First-principles data

a free-standing (10-10) film of 12 cation layers cut from α (corundum, R-3c) Al2O3, indexed on a 4.8 × 4.8 × 13.0 Å cell, with 2 × (O replaced by 2 F) on each face per 62 Å² cell by r2SCAN+rVV10 (remark: not checked against measurements) => mean bond length in cation layer 7 (counted from the face with the higher vacuum level) 1.898 Å, mean bond length in cation layer 8 (counted from the face with the higher vacuum level) 1.899 Å, mean bond length in cation layer 9 (counted from the face with the higher vacuum level) 1.901 Å, mean bond length in cation layer 10 (counted from the face with the higher vacuum level) 1.888 Å, mean bond length in cation layer 11 (counted from the face with the higher vacuum level) 1.877 Å, mean bond length in cation layer 12 (counted from the face with the higher vacuum level) 1.822 Å
diamond cubic Si (Fd-3m), complex formed by a substitutional B atom and interstitial Mn, charge +1, spin 5/2, about C3v symmetry, nucleus: Si with 1 B at 2.09 Å and 3 Si at 2.39 Å, 4.3 Å from the atom with the most spin by PBEsol on HSE06 geometries (remark: the isotropic part lacks core polarization) => isotropic ²⁹Si hyperfine coupling a -6.39 MHz, axial ²⁹Si hyperfine coupling b (A∥ = a + 2b) -0.67 MHz